PBE0 run on anti-Ruddlesden–Popper Ca4As2O (space group I4/mmm) finished: theoretical widest band gap in the vicinity of the Fermi level = 2.646 eV, theoretical energy separation between the highest filled and lowest empty states = 2.646 eV
HSE06@PBE run on SbAsO4, isolated sheet finished: theoretical widest band gap in the vicinity of the Fermi level = 5.124 eV, theoretical energy separation between the highest filled and lowest empty states = 5.124 eV
HSE06@PBE run on rutile MgF2, O replacing F (O_F), 6.25% O doping, -2.4% biaxial strain in the (001) plane (remark: doubtful) finished: theoretical widest band gap in the vicinity of the Fermi level = 4.294 eV [experimental value: undoped MgF2 (P42/mnm): optical gap 11.8 eV (single crystal, approximate one-photon absorption edge)]
HSE06@PBE run on Hf3Si3N8 (space group R3) finished: theoretical widest band gap in the vicinity of the Fermi level = 4.100 eV, theoretical energy separation between the highest filled and lowest empty states = 4.100 eV
PBE run on AlB2P3 (space group Cmc21), Hg substituting for Al, 1 in 12 finished: theoretical widest band gap in the vicinity of the Fermi level = 0.994 eV, theoretical energy separation between the highest filled and lowest empty states = 0.000 eV
r2SCAN run on CdZn5Te6 (space group P1) finished: theoretical widest band gap in the vicinity of the Fermi level = 1.546 eV, theoretical energy separation between the highest filled and lowest empty states = 1.546 eV
HSE06@PBE run on ordered Mg0.75Zn0.25S0.5Te0.5 (space group Cmm2) finished: theoretical widest band gap in the vicinity of the Fermi level = 2.251 eV, theoretical energy separation between the highest filled and lowest empty states = 2.251 eV
HSE06@PBE run on ordered Mg0.5Zn0.5O (space group P3m1), neutral Mg-on-Zn antisite (Mg_Zn) (site 1 of 2), 32 atoms per supercell finished: theoretical widest band gap in the vicinity of the Fermi level = 3.628 eV, theoretical energy separation between the highest filled and lowest empty states = 3.628 eV [experimental value: Mg0.5Zn0.5O (alloy): band gap 4.5 eV (film, metastable solid solution)]